a-SiO2 (4.1 OH/nm²), C atom (in a molecule with no bond to the surface; bonded to H, O and C) of intact adsorbed MeCHO, surface coverage 0.69 nm⁻² by r²SCAN on r²SCAN+rVV10 geometries (remark: one small patch, and a learned potential made the glass; the surface is metastable, as it has a lower form; at best metastable, as a reacted form is lower; less sure, as electrons probably drifted into a level that the hole pulls down) => Bader charge of C (with the core hole, counting its charge) -0.03 e, adsorbate's gain of Bader electrons with the core hole (which overstates the charge transfer) 0.15